With r2SCAN+rVV10, we obtain for amorphous Ti₀.₅Bi₀.₄₅Ge₀.₀₅O₁.₇₇₅ (remark: a learned potential made the glass) a material density of 6.52 g/cm^3.